First-principles data

Task: estimate the rev-vdW-DF2 result for C6H16Al2Cl4N2 (P-1, No. 2) (at 1.5 GPa).
Answer: directionally averaged hole effective mass (harmonic mean) 2.445 m_e

Q: What does r2SCAN give for PbMg7S6Se2 (P3m1, No. 156) (at the lattice parameters of CdMg7S6Se2)?
A: The directionally averaged hole effective mass (harmonic mean) is 3.533 m_e.

Task: estimate the PBEsol result for Be2CuScTe4 (I-42m, No. 121).
Answer: directionally averaged hole effective mass (harmonic mean) 0.667 m_e, VRH shear modulus G 16.31 GPa, E_VRH 44.48 GPa, C11 66.11 GPa and C12 41.55 GPa

Task: estimate the PBEsol result for SrPtTeO6 (P312).
Answer: directionally averaged hole effective mass (harmonic mean) 2.858 m_e

Q: What does PBEsol+D3 give for Ga2S3 (I41md, No. 109) (+2% uniaxial strain parallel to [001])?
A: The directionally averaged hole effective mass (harmonic mean) is 0.678 m_e.

Q: What does HSE06+D3(BJ) give for C2H6Zn (P21/c, No. 14) (remark: doubtful)?
A: The directionally averaged hole effective mass (harmonic mean) is 2.435 m_e.

Task: estimate the r2SCAN+SOC result for MgCdSSe (R3m, No. 160).
Answer: directionally averaged hole effective mass (harmonic mean) 0.454 m_e

Task: estimate the HSE06 result for AgBC4N4 (P-43m, No. 215) (remark: doubtful).
Answer: directionally averaged hole effective mass (harmonic mean) 5.070 m_e

Task: estimate the LDA result for Mg3SeTe2 (P-3m1, No. 164).
Answer: directionally averaged hole effective mass (harmonic mean) 0.303 m_e

Q: What does PBEsol give for HgMg4Se2Te3 (R3m, No. 160) (-1.6% uniaxial strain parallel to [11-20])?
A: The directionally averaged hole effective mass (harmonic mean) is 0.228 m_e, the E_strained − E_unstrained is 0.964 meV per atom and the uniaxial tensile stress (negative in compression) is -0.626 GPa.

Q: What does r2SCAN give for CuAgSb2O4 (P1, No. 1) (remark: doubtful)?
A: The directionally averaged hole effective mass (harmonic mean) is 3.616 m_e.

Q: What does LDA give for Zn4STe3 (P-43m, No. 215)?
A: The directionally averaged hole effective mass (harmonic mean) is 0.203 m_e.

Q: What does PBEsol give for Sb4Ta2O11 (P-1, No. 2) ((001)-plane biaxial strain: +1.5%)?
A: The directionally averaged hole effective mass (harmonic mean) is 2.837 m_e, the E_strained − E_unstrained is 3.150 meV per atom and the mean in-plane stress σ∥ (positive = tensile) is 2.464 GPa.

Task: estimate the HSE06+D3(BJ) result for C18H10Cl2O2S2 (P-1, No. 2) (at 4.5 GPa) (remark: doubtful).
Answer: directionally averaged hole effective mass (harmonic mean) 2.639 m_e

Task: estimate the LMBJ result for MgGeO3 (P21/m, No. 11) (+1.5% uniaxial strain parallel to [010]) (remark: doubtful).
Answer: directionally averaged hole effective mass (harmonic mean) 4.243 m_e

Q: What does GLLB-SC give for Ba2CdAs2 (Ibam, No. 72) (at the lattice parameters of Ba2MgAs2)?
A: The directionally averaged hole effective mass (harmonic mean) is 0.555 m_e.

Task: estimate the PBEsol result for Zn3WN4 (I-42m, No. 121) (remark: doubtful).
Answer: directionally averaged hole effective mass (harmonic mean) 0.833 m_e

Task: estimate the PBEsol result for FrNa2Ag3Sb2 (R-3m, No. 166).
Answer: directionally averaged hole effective mass (harmonic mean) 0.154 m_e, VRH shear modulus G 9.15 GPa, E_VRH 22.63 GPa, C11 46.84 GPa and C12 19.82 GPa

Task: estimate the WC result for CaPb2Te3 (Immm, No. 71) (at the lattice parameters of CaSn2Te3).
Answer: directionally averaged hole effective mass (harmonic mean) 0.149 m_e

Q: What does r2SCAN give for Ba2GaVO6 (Fm-3m) (remark: doubtful)?
A: The directionally averaged hole effective mass (harmonic mean) is 1.361 m_e.

Q: What does optB88-vdW give for TlNO2 (P3121, No. 152) ((0001)-plane biaxial strain: -2.4%) (remark: doubtful)?
A: The directionally averaged hole effective mass (harmonic mean) is 2.875 m_e.

Q: What does r2SCAN give for BaLaNO (R3m, No. 160) (ε_biax = -2.4% in the (0001) plane, all other strains zero)?
A: The directionally averaged hole effective mass (harmonic mean) is 1.027 m_e, the E_strained − E_unstrained is 18.02 meV per atom and the mean in-plane stress σ∥ (positive = tensile) is -6.070 GPa.

Q: What does GLLB-SC give for CdSc2O4 (Fd-3m, No. 227) (at 4 GPa) (remark: doubtful)?
A: The directionally averaged hole effective mass (harmonic mean) is 1.113 m_e.

Task: estimate the PBEsol result for Pb7Se3Te4 (R-3m, No. 166) (+0.8% uniaxial strain parallel to [0001]).
Answer: directionally averaged hole effective mass (harmonic mean) 0.105 m_e, E_strained − E_unstrained 0.257 meV per atom and uniaxial tensile stress (negative in compression) 0.344 GPa